Calculated properties

Compound, System, Method, Remark, Result
reaction Rh(acac)3* → Rh(acac)2* + acac* on Si-terminated MnP-type RhSi(011) (axes b < a < c) precovered with 2.5 N(CH3)2 per nm², "1.58 nm² cell, acac: acetylacetonate", optB88-vdW//rev-vdW-DF2, the same calculation in rev-vdW-DF2 missed its lab check on clean surfaces' barriers; a lower path may have been missed; any barrier to entering the layer is left out, TS energy vs. gas-phase reactant -0.28 eV
antiferrodistortive SrTiO3, "strontium–oxygen divacancy (V_{Sr}–V_{O}), charge 0, on the O site with 2 Ti at 1.96 Å and 4 Sr at 2.67 to 2.85 Å", r2SCAN, "such values missed their lab check, which had only other elements", "ΔE_B(Ti 2p) relative to the perfect crystal (initial state, mean of 2 atoms 2.6 Å from the defect centre) -0.34 eV; initial-state Sr 3d core-level binding energy shift relative to the pristine crystal for an atom 3.1 Å from the defect center -0.09 eV; initial-state Sr 3d core-level binding energy shift relative to the pristine crystal for an atom 4.3 Å from the defect center -0.29 eV"
gaseous SbO(OH), name: hydroxooxoantimony, binary-encounter-Bethe (BEB) theory on Hartree-Fock orbitals with an ωB97M-V threshold, not checked against measurements, electron-impact total ionization cross section (TICS) at 12 eV 0.244 Å²; electron-impact total ionization cross section (TICS) at 15 eV 0.978 Å²; electron-impact total ionization cross section (TICS) at 20 eV 2.46 Å²; electron-impact total ionization cross section (TICS) at 30 eV 4.68 Å²; electron-impact total ionization cross section (TICS) at 50 eV 6.57 Å²; electron-impact total ionization cross section (TICS) at 70 eV 7.08 Å²
CH2CH adsorbed on W(110), -, RPBE//rev-vdW-DF2, the same calculation in rev-vdW-DF2 missed its lab check, "E_f (vs. CH4(g), H2(g)) 1.38 eV"